Computed values

InPd$_4$Sr (space group F-43m, no. 216) by r²SCAN -> cell volume per atom 18.8 Å^3/atom
AsHg$_3$O$_4$ (space group P2$_1$/c, no. 14) by r²SCAN -> formation energy relative to the convex hull 0.0 meV atom⁻¹, cohesive energy E$_c$ 2.77 eV per atom, crystal density 8.82 g/cm^3, ΔH$_f$ (incl. SOC) -0.817 eV per atom
C5H6N2OS (space group P21/c) by r2SCAN+rVV10 -> mean atoms-in-molecules (AIM) charge on C 0.52 e, mean atoms-in-molecules (AIM) charge on H 0.22 e, mean atoms-in-molecules (AIM) charge on O -1.25 e, mean atoms-in-molecules (AIM) charge on N -1.34 e, mean atoms-in-molecules (AIM) charge on S 0.01 e
MgMnPdPt (space group I-4m2) by r²SCAN -> bulk elastic modulus 138 GPa
Cu$_4$HfPd (space group F-43m, no. 216) by r²SCAN -> imaginary dielectric function ε$_2$ (interband only) at 3 eV 13, imaginary dielectric function ε$_2$ (interband only) at 5 eV 8.9
B$_2$Pt$_8$Zn (space group C2/m, no. 12) by r²SCAN -> nearest-neighbour Pt–B distance 2.05 Å, nearest-neighbour Pt–Zn distance 2.65 Å
Mn2CoPt5 (space group Pbam) by r²SCAN -> plasma frequency 3.56 eV, rms band velocity at the Fermi level 3.84 ×10⁵ m/s, ρλ 16.5 ×10⁻¹⁶ Ω m², lowest free-carrier plasma energy 2.89 eV, largest principal value of ω$_p$ 3.87 eV, product of resistivity and electron mean free path along the most favourable axis 14.0 ×10⁻¹⁶ Ω m²
AlHf$_6$Zn (space group P4/mmm, no. 123) by r²SCAN -> ε$_1$ at 633 nm -2.8, absorptive part ε$_2$ of the complex permittivity for 633 nm light 25